compound & space group & system & functional & remark & result \\
\hline
SiO2 on Si(111) (model 2) & - & O atom (bonded to 2 Si at 1.60 to 1.62 Å with an angle of 159°; 3.9 Å from the defect's centre; 1.9 Å into the amorphous SiO2 from the interface) at a Si dangling bond (backed by three Si, a centre of the Pb family) (charge -1; 0.6 Å into the Si from the interface) in a stack & r²SCAN ΔSCF on HSE06 geometries & atoms' shifts narrowly missed their lab check; one small model of the interface & core-level O 1s binding-energy shift (relative to the same atom without the defect) -0.48 eV \\
(001) face of silicon (2×1 structure, rest of the surface covered with H) & - & band of the antisymmetric deformation of GeH3 bonded to Si (mixed with the antisymmetric deformation of GeH3 bonded to Sn; 2 modes per cell) at the reacting site after the step Ge2H6(g) → GeH3* + GeH3* (at the two atoms of one dimer (bare Si and bare Sn)), in-plane cell area of 2.4 nm² & r²SCAN+rVV10 & not checked against measurements; the product may have lower forms & infrared intensity (per cell, field normal to the surface) 1.2 km/mol \\
polar o-phase (Pca21) Hf$_{0.5}$Zr$_{0.5}$O$_{2}$ (011) film with 16 layers of metal ions and vacuum on both sides & - & adsorbate-free, polar along c, Hf and Zr ordered in alternate layers & r²SCAN+rVV10 & not checked against measurements; it may have no barrier to the lower form; only metastable & mean bond length in cation layer 13 (counted from the polarization's positive face) 2.125 Å; mean bond length in cation layer 14 (counted from the polarization's positive face) 2.126 Å; mean bond length in cation layer 15 (counted from the polarization's positive face) 2.132 Å; mean bond length in cation layer 16 (counted from the polarization's positive face) 2.082 Å \\
N$_{2}$O* → NO* + N* on Ru(0001) already carrying 9.8 × 10¹⁴ CO/cm² & - & in-plane cell area 1.02 nm² & r²SCAN+rVV10//rev-vdW-DF2 & the same calculation in rev-vdW-DF2 missed its lab check on clean surfaces' barriers; the barrier may be too high, as the path starts above the reactants' lowest state & activation barrier from the adsorbed reactant 0.27 eV; reverse activation barrier from the separately adsorbed products 2.04 eV; energy of the transition state relative to the gas-phase reactant -0.66 eV; energy of the transition state less that on the clean surface, both relative to the gas 0.71 eV \\
SiH$_{2}$Cl$_{2}$* → SiHCl$_{2}$* + H* on the Ni-terminated (100) surface of δ-Ni$_{2}$Si (b < a < c setting) with 2.9 PF$_{3}$/nm² preadsorbed & - & in-plane cell area 1.05 nm² & r²SCAN+rVV10//rev-vdW-DF2 & the same calculation in rev-vdW-DF2 missed its lab check on clean surfaces' barriers; the layer rearranges into a higher form than its reference, and a lower one may exist & reverse activation barrier from the separately adsorbed products 0.57 eV; energy of the transition state relative to the gas-phase reactant -1.63 eV; energy of the transition state less that on the clean surface, both relative to the gas 0.44 eV \\
aqueous oxidation of the Ge-Ge bond of GeH3-GeH3 (a cluster model of germanium) by H2SO5 & - & concerted oxidation pathway, 3 extra explicit waters, 1 mol L⁻¹ pre-associated etchant & r²SCAN-D4/SMD//B3LYP-D4 & this method missed its lab check; B3LYP-D4 and ωB97M-V disagree, so the saddle may be misplaced; ωB97M-V's barriers for Ge and SiGe are far above those from measured etch rates & Gibbs energy barrier at 25 °C (largest rise from the reactants or any minimum reached first) 89.5 kJ/mol; log10 of the Eyring rate per bond in s⁻¹ (25 °C, 1 mol/L of preassociated etchant) -2.9 \\
amorphous indium gallium oxide with an atomic In:Ga ratio of 1:2 & - & O atom (neighbours Ga at 1.86 Å (which has 3 O), Ga at 1.86 Å (5 O), In at 2.17 Å (5 O); 2.96 Å from the defect) at an O vacancy with one H 2.5 Å away (charge 0; as H on metal; the missing O was bonded to 1 In and 3 Ga; the metals nearest to the vacant site are Ga at 1.8 Å, Ga at 2.0 Å, Ga at 2.3 Å, In at 2.6 Å and Ga at 3.2 Å) & HSE06 on r²SCAN geometries & not checked against measurements; a learned potential made the glass; this form is never the stable one in HSE06 & isotropic ¹⁷O hyperfine coupling -40.6 MHz; principal ¹⁷O hyperfine value (smallest in size) -33.6 MHz; principal ¹⁷O hyperfine value (middle in size) -33.8 MHz; principal ¹⁷O hyperfine value (largest in size) -54.5 MHz \\
thermal atomic layer deposition of Ir on Ir(111) from Ir(CH2CHCH2)(CO)3 and (CH3)2NNH2, with Ir(CH2CHCH2)(CO)3 dosed first & - & doses: 10 Pa for 2 s then 100 Pa for 10 s, with 5 s purges & a mean-field microkinetic model on r²SCAN+rVV10//rev-vdW-DF2 (worse than guessing on published processes) & this model missed its lab check; the model has no sink for the precursor's carbon, so any that stays limits growth; unlimited, CVD-like growth from an endless supply of gas, with solid C favoured & net Ir growth per cycle (300 °C) 7.1 atoms/nm²; net Ir growth per cycle (400 °C) 220 atoms/nm² \\
α-quartz SiO$_{2}$(10$\bar{1}$0) at a vicinal silanol density of 7.6 nm⁻² & - & reaction O-H* + AlMe3 → O-AlMe2* + CH4 (first ligand exchange), A = 1.31 nm² per surface cell & transition-state theory on ωB97M-V//r²SCAN+rVV10 with a CCSD(T) cluster correction & r2SCAN+rVV10 missed its lab check on barriers & log10 of the rate of crossing the barrier in s⁻¹ (from the gas at 1 Torr, per free site, 200 °C) 4.5; log10 of the rate of crossing the barrier in s⁻¹ (from the gas at 1 Torr, per free site, 300 °C) 3.6; log10 of the rate of crossing the barrier in s⁻¹ (from the gas at 1 Torr, per free site, 400 °C) 2.9; log10 of the rate constant of crossing the barrier in s⁻¹ (from the adsorbed state, 100 °C) 4.9; log10 of the rate constant of crossing the barrier in s⁻¹ (from the adsorbed state, 200 °C) 6.5; log10 of the rate constant of crossing the barrier in s⁻¹ (from the adsorbed state, 300 °C) 7.5 \\
amorphous indium gallium zinc oxide (In:Ga:Zn = 2:3:1 in atomic ratio) with interstitial oxygen & - & where the defect of charge 0 is a peroxide species, first O coordinated to Ga at 2.09 Å and In at 2.26 and 2.42 Å, second to In at 2.18 and 2.28 Å & HSE & a learned potential made the glass; not checked against measurements, and a related check on crystals missed; one site in one model; includes a lasting rearrangement of the glass & transition level above valence band (0/-2) 1.61 eV \\
amorphous Al2O3 on amorphous InGaZnO4 & - & O atom (bonded to 3 Al at 1.73 to 1.90 Å; 4.3 Å from the defect's centre; 2.1 Å into the amorphous Al2O3 from the interface) at an O vacancy with 2 N in place of 2 O beside it (charge 0; 0.6 Å into the amorphous InGaZnO4 from the interface) in a stack & r²SCAN ΔSCF on HSE06 geometries & atoms' shifts narrowly missed their lab check; one small model of the interface; includes a wider rearrangement of the stack & core-level O 1s binding-energy shift (relative to the same atom without the defect) 0.05 eV \\
InAlP2 & P-4m2 & interstitial Ti, in the growth that favours it most, with chemical potentials relative to the elements of -1.89 eV for Ti & r²SCAN with HSE06 band edges & a lower state may be missing; not checked against measurements & formation energy with Fermi level at valence band top (charge +2) 1.38 eV; formation energy with Fermi level at valence band top (charge +1) 2.24 eV; formation energy with Fermi level at valence band top (charge 0) 4.40 eV; formation energy with Fermi level at valence band top (charge -1) 6.58 eV; formation energy with Fermi level in mid gap 3.38 eV \\
an O vacancy with added H near the interface of amorphous ZrO2 on amorphous Al2O3 & - & 0.9 Å into the amorphous Al2O3 from interface 1 & HSE & one site in one model; this method missed its lab check & isotropic Zr-91 hyperfine coupling of the atom with the most spin (charge state 0) 55.3 MHz \\
alpha-Ge & - & Mn on a lattice site ($\mathrm{Mn_{Ge}}$), at the measured lattice, charge -1, spin 2, about Cs symmetry, nucleus: Mn with 4 Ge at 2.46 to 2.50 Å, part of the defect and with the most spin & HSE & transition-metal guests' couplings missed their lab check; the orbital term is left out, and may be large & principal ⁵⁵Mn hyperfine value (smallest in size) -40.7 MHz; principal ⁵⁵Mn hyperfine value (middle in size) -44.3 MHz; principal ⁵⁵Mn hyperfine value (largest in size) -68.5 MHz; core-polarization part of the isotropic ⁵⁵Mn hyperfine coupling -265 MHz \\
polar orthorhombic (Pca21) HfO2 with Ba on 6.25% of the cation sites and compensating vacancies on 3.12% of the O sites & - & clamped to the polar phase's (111) plane at 0% biaxial strain, in its own lowest orientation, one quasi-random Hf30Ba2O62 cell & r²SCAN+rVV10 & not checked against measurements & energy relative to the polar Pca21 film 0.0 meV per formula unit \\
clean monoclinic HfO$_{2}$($\bar{1}$11) slab & - & surface Hf atom (bonded to 6 O, and to F of the adsorbate; 1.4 Å below the adsorbate-free surface's top heavy atom; one of 2 alike) beside intact adsorbed SiF4, coverage 0.76 × 10¹⁴ cm⁻² & HSE06 ΔSCF on r²SCAN+rVV10 geometries & its lab check passed, but had no case like this; at best metastable, as a reacted form is lower; less sure for a transition metal in a compound & core-level Hf 4f7/2 binding-energy shift (relative to the substrate's own line) 0.26 eV \\
the aqueous equilibrium [Cr(SO4)(H2O)5]⁺ ⇌ [Cr(SO4)(OH)(H2O)4] + H⁺ & - & ligand, in any protonation state: sulfate & r²SCAN-D4/SMD//B3LYP-D4 with 12 explicit outer waters & the same calculation in ωB97M-V/SMD missed its lab check; the method's mean absolute error on like measurements is 2.6 log units; a structure keeps a stray imaginary mode & pKa at 25 °C 4.5 \\
the reaction Ti(N(CH3)2)2Cl2* → Ti(N(CH3)2)2Cl* + Cl* on Si-terminated C54-TiSi2(111) precovered with 5.1 I per nm² & - & 1.36 nm² cell & harmonic transition-state theory on optB88-vdW//rev-vdW-DF2 & the same calculation in rev-vdW-DF2 missed its lab check on clean surfaces' barriers; the barrier may be too high, as the path starts above the reactants' lowest state; the layer rearranges into a higher form than its reference, and a lower one may exist; may be too fast, as any rise to the separated fragments isn't counted & log10 of the forward rate constant in s⁻¹ (200 °C) 8.1; log10 of the forward rate constant in s⁻¹ (300 °C) 8.8; log10 of the forward rate constant in s⁻¹ (400 °C) 9.3 \\
amorphous 1:2:1 indium-gallium-zinc oxide & - & Ga atom (bonded to 4 O; 2.29 Å from the defect) at interstitial H (charge +1; as a hydroxyl; nearest metals Ga at 2.3 Å, In at 2.6 Å, Ga at 2.8 Å, Ga at 2.8 Å and Ga at 2.9 Å) & r²SCAN & such values missed their lab check; a learned potential made the glass & quadrupole coupling C_Q of ⁷¹Ga -20.2 MHz; field-gradient asymmetry η 0.84 \\
amorphous gallium zinc oxide with an atomic Ga:Zn ratio of 2:1 & - & Ga atom (bonded to 4 O; 3.94 Å from the defect) at interstitial H (charge -1; as a hydroxyl; nearest metals Ga at 2.4 Å, Zn at 2.5 Å, Zn at 2.7 Å, Ga at 3.2 Å and Ga at 3.2 Å) & r²SCAN & such values missed their lab check; a learned potential made the glass; metals trap two of the electrons & quadrupole coupling C_Q of ⁷¹Ga 18.1 MHz; field-gradient asymmetry η 0.28 \\
Ta$_{2}$N & No. 162 & P interstitial migration, equilibrium site P in place of an ejected N, saddle of highest energy on the (001) in-plane path, P with 6 nearest Ta and 2 nearest N, host Ta moved off lattice sites & r²SCAN & rough, from a coarse k-mesh & relaxation volume 14.7 Å³ \\
RhAl & No. 221 & Li diffusion by exchange with a vacancy, Rh sublattice, paired with V_Rh, rich limits at the elemental references or the onset of spontaneous vacancy formation, other compounds not considered & PBEsol on r²SCAN geometries & the same calculation in r2SCAN missed its lab check; an upper bound; diffusion in real samples may be far faster & activation energy of diffusion with equilibrium vacancies (Rh-rich) 5.39 eV; activation energy of diffusion with equilibrium vacancies (Al-rich) 3.45 eV \\
H$_{2}$O* → OH* + H* on Rh(211) at an hfac precoverage of 1.7 nm⁻² & - & 1.78 nm² cell, hfac: hexafluoroacetylacetonate & rev-vdW-DF2 & this method missed its lab check on clean surfaces' barriers; the layer has a lower arrangement that the search missed; counts from the reactant's rearranged layer; the search may have missed a lower arrangement of the layer; any barrier to entering the layer is left out & energy of the transition state relative to the gas-phase reactant 0.03 eV \\
amorphous indium zinc oxide with an atomic In:Zn ratio of 5:1 & - & H atom (neighbours In at 1.80 Å (which has 5 O), In at 2.00 Å (5 O); nearest O at 2.44 and 2.53 Å) at an O vacancy holding two H (charge 0; as two H on metals; the missing O was bonded to 3 In; nearest metals In at 2.0 Å, In at 2.3 Å, In at 2.5 Å, Zn at 2.9 Å and In at 3.4 Å) & LAK on r²SCAN geometries & such values missed their lab check, which had only other elements; a learned potential made the glass & quadrupole coupling C_Q of ²H 0.074 MHz; field-gradient asymmetry η 0.09 \\